tetragonal Mn2Co2PdSb2 in #115; DFT-r2SCAN; incompressibility 119 GPa
orthorhombic BaAc7Sb5Te2Se in #47; r²SCAN+rVV10; incompressibility 53 GPa
Ba3Ti2O5Br2 in I4/mmm; r²SCAN+rVV10; incompressibility 64 GPa
monoclinic KMo2O4 in #15; DFT-r2SCAN; incompressibility 104 GPa
cubic MoSeCl in #216; DFT-r2SCAN; incompressibility 64 GPa
tetragonal Ti2Ru4SnGe in #123; DFT-r2SCAN; incompressibility 236 GPa
alpha-GaO(OH); DFT-r2SCAN; incompressibility 141 GPa
cubic KSbF6; DFT-r2SCAN; incompressibility 20 GPa